We ran PBEsol ΔSCF on r2SCAN+rVV10 geometries on a surface Ti atom (bonded to 5 O, and to N of the adsorbate; 0.7 Å below the adsorbate-free surface's top heavy atom) beside intact adsorbed benzotriazole on clean anatase TiO2(101) surface (surface coverage 0.86 nm⁻²) (remark: its lab check passed, but had no case like this; less sure, as electrons probably drifted into a level that the hole pulls down; less sure for a transition metal in a compound) and found that its core-level Ti 2p3/2 binding-energy shift (relative to the substrate's own line) is 0.00 eV.